| formula | method | result |
|---|---|---|
| lone Sn in polar HfO2 at Δμ(O) = −2 eV | VASP (HSE06 single points, Freysoldt) | first-electron thermal trap depth below the CBM 1.18 eV; first-electron optical trap depth 2.43 eV; correlation energy (U) -0.345 eV; E_bind 0.000 eV |
| threefold vacancy beside two Ti in ZrO2 at Δμ(O) = −4 eV | DFT-HSE06 | first-electron thermal trap depth below the CBM 2.13 eV; first-electron lattice relaxation energy E_rel 0.972 eV; first-electron optical trap depth 3.10 eV; correlation energy (U) 0.243 eV; E_bind 1.04 eV |